hexagonal Zr2TiN in P6_3/mmc, (10-10) face, slab thickness = 11.0 Å by HISS => computed band gap 0.00 eV
CeRu2P2 in I4/mmm, Se substituting for P, 1 in 10 by BEEF-vdW => substitution energy 1.41 eV
rhombohedral RuNiCu2 in R3m, (11-20) face, slab thickness = 3.9 Å by HSE06 (remark: doubtful: the cells may be in different spin or electronic states, so their differences needn't come from the stated change) => work function 4.12 eV
orthorhombic AuCu4Mg2Zn2 in Imm2 by WC => density of states within about 0.4 eV of the Fermi level 0.282 states/eV per atom
CaVF4 in I41md by HSE06 => computed widest gap near the Fermi level 3.421 eV, computed gap between filled and empty levels 3.421 eV, largest spin moment on one atom 2.450 μB
NbPd3 in P63/mmc by HSE06 => elastic constant C33 364.2 GPa, elastic constant C44 65.25 GPa, Poisson's ratio (Hill average) 0.313, longitudinal speed of sound in a polycrystal 5.478 km/s, transverse speed of sound in a polycrystal 2.856 km/s, elastic Debye temperature 384.3 K
lithium niobate-type zinc metagermanate, aluminum substituting for zinc, on 1 of 8 sublattice sites by r2SCAN => lattice constant a 5.022 Å, lattice constant c 13.26 Å, mean distance from the doped site to its 3 nearest neighbours 1.901 Å, change in volume per atom 1.332 %
trigonal Ca3Cu2Zn2P4 in P-3m1, neutral hydrogen in an interstitial position, 44-atom simulation cell, with respect to the elemental phases by LDA (remark: doubtful: it includes the strain energy of another functional's geometry) => defect formation energy 0.12 eV
A15 Ti3Ir in Pm-3n, Mg substituting for Ir, 1 in 8 by r2SCAN => lattice constant a 5.027 Å, mean distance from the doped site to its 12 nearest neighbours 2.918 Å, change in volume per atom 1.894 %
monoclinic Al3B3P4As2 in Cm, neutral aluminum vacancy (site 1 of 3), 48-atom simulation cell, with respect to the elemental phases by PBEsol => defect formation energy 1.46 eV
monoclinic TaV3N3 in C2/m by r2SCAN => density of states within about 0.4 eV of the Fermi level 0.567 states/eV per atom, energy of mixing from V4N3 and Ta4N3 in the I4/mmm structure 21.48 meV/atom
monoclinic InGa2P3 in C2, (100) face, slab thickness = 17.7 Å by r2SCAN => surface energy 0.82 J/m2
tetragonal HgTlCl in P4/nmm, (100) face, slab thickness = 10.9 Å by r2SCAN => surface energy 0.20 J/m2
rhombohedral Li2CaAg2P2 in R-3m, (10-11) face, slab thickness = 7.3 Å by HSE12 (remark: doubtful: this k-mesh is coarse for a metal) => electron affinity 2.57 eV
Ti3VC2Sb2 in P3m1, (11-20) surface, 8.0 Å film by LDA (remark: doubtful: it includes the strain energy of another functional's geometry) => surface energy 2.09 J/m2
orthorhombic LaYAuSi3 in Fmmm, zinc substituting for gold, on 1 of 4 sublattice sites by vdW-DF-C09 (remark: doubtful: it includes the strain energy of another functional's geometry) => substitution energy 0.88 eV
ZnWO4 in P2/c, Ag substituting for Zn, 1 in 4 by r²SCAN+D3(BJ) => net spin moment of the cell 1 μB, largest spin moment on one atom 0.494 μB
tetragonal La2Au2Al in P4/mbm by vdW-DF3-opt2 => density of states within about 0.4 eV of the Fermi level 0.726 states/eV per atom
rhombohedral RaB2PbO6 in R-3, neutral hydrogen in an interstitial position, 40-site supercell by HSE06 (remark: doubtful: two programs disagree under PBEsol) => largest spin moment on one atom 0.725 μB
tetragonal Y2RuF2 in I4/mmm by vdW-DF-C09 => density of states within about 0.2 eV of the Fermi level 0.220 states/eV per atom
TaFePt2 in I4/mmm, (100) surface, 3.8 Å film by r2SCAN (remark: doubtful) => work function 4.89 eV
tetragonal Ca2RhN2 in I4/mmm, (001) face, slab thickness = 6.1 Å by LDA => work function 2.85 eV
Y2Si2O7 in P21/m, Fe substituting for Si (site 1 of 2), 1 in 8 by r2SCAN => net spin moment of the cell 4 μB, largest spin moment on one atom 2.958 μB
Ta2NbSe3 in R32 by r2SCAN => density 10.84 g/cm³, mean distance to the nearest neighbour 2.633 Å, lattice constant a 5.923 Å, lattice constant c 10.47 Å, mean distance from Nb to its 6 nearest neighbours 2.637 Å, mean distance from Ta to its 6 nearest neighbours 2.633 Å